Calculated properties

Task: estimate the DFT (LDA) result for substitutional Pb on the In site (site 3 of 3) in orthorhombic In₆GaP₇ in #44 (1 of 12 replaced).
Answer: calculated max. energy gap near E_F 0.244 eV and calculated E_LUMO − E_HOMO 0.000 eV

Q: What does LC-ωPBE give for a neutral Co-on-Au antisite in AuCoO2 in P63/mmc (32-atom cell) (remark: doubtful)?
A: The calculated max. energy gap near E_F is 0.209 eV, the calculated E_LUMO − E_HOMO is 0.000 eV and the largest single-site spin moment (m_max) is 1.960 μB.